crystal	symmetry	case	functional	remark	highest optical phonon frequency at Γ [1/cm]
tetragonal Au3InSb2	No. 139	under +3.6% shear between [100] and [001]	GGA-PBEsol	without LO-TO splitting	145
hexagonal MgNi2Cu3	No. 191	-	GGA-PBEsol	without LO-TO splitting	361